First-principles data

We ran DFT-PBE on ferroelectric orthorhombic hafnia ((001) in-plane biaxial strain of +2%, no out-of-plane cell relaxation) and found that its mean electron mass is 1.86 electron masses.

We ran DFT-PBEsol on Cd$_{5}$SeTe$_{4}$ (R3m) (-2.4% equibiaxial strain in (0001)) (remark: doubtful: the gap is so narrow that the bands may be inverted) and found that its mean electron mass is 0.05 electron masses.

When Br$_{4}$CuGa (C2/m) is calculated with DFT (LDA) (remark: doubtful: the gap is so narrow that the bands may be inverted), the mean electron mass is 0.40 electron masses.

When RbLuS2 (R-3m) (on the lattice of CsLuS2) is calculated with DFT (r2SCAN), the mean electron mass is 0.54 electron masses.

Measurements on SiO2 (amorphous) find an electron mass of 0.5 m_e (film, tunnelling effective mass, thermally grown thin oxide, Fowler-Nordheim tunnelling). When orthorhombic tridymite (silicon dioxide) (C222$_{1}$) (uniaxial strain ε = +1.5% along [010]) is calculated with DFT-PBEsol, the mean electron mass is 0.56 electron masses.

We ran DFT-PBE on C$_{2}$SiSn (P6$_{3}$mc) (shear strain of +1.5% between the [1$\bar{1}$00] and [0001] directions) (remark: doubtful) and found that its mean electron mass is 0.32 electron masses.

We ran DFT (r2SCAN) on BiFTe (P6$_{3}$mc) and found that its mean electron mass is 0.28 electron masses.

We ran DFT-PBE on BaSrZr2O6 (Amm2) and found that its mean electron mass is 0.53 electron masses.

When C$_{6}$Si$_{5}$Sn (Cm) (+1.2% equibiaxial strain in (001)) is calculated with DFT-PBE, the mean electron mass is 0.29 electron masses.

When PbIn2O4 (Cc) is calculated with PW91 (remark: doubtful), the mean electron mass is 0.96 electron masses.

We ran DFT (LDA) on Na$_{3}$NbSe$_{4}$ (I$\bar{4}$3m) and found that its mean electron mass is 0.82 electron masses.

We ran DFT-PBEsol on Cl$_{6}$Cs$_{2}$CuSc (P$\bar{3}$m1) (-0.5% equibiaxial strain in (11$\bar{2}$0)) and found that its mean electron mass is 1.47 electron masses.